Simulation summary

Pd2As3N (P2_1, no. 4)
functional: HSE06
remark: doubtful: it includes the strain energy of another functional's geometry
alloy formation enthalpy from the Pa-3 parent compounds PdN2 and PdAs2: 237.6 meV per atom